Calculated properties

According to r²SCAN, manganese cobalt boride (MnCoB) [Amm2] has a cell volume per atom of 9.6 Å3/atom.
According to r²SCAN, neptunium nickel boride (Np2Ni21B6) [Fm-3m] has a crystal density of 9.92 g/cc, an atomization energy per atom of 5.23 eV atom⁻¹ and a DOS at the Fermi level of 0.779 per eV per atom.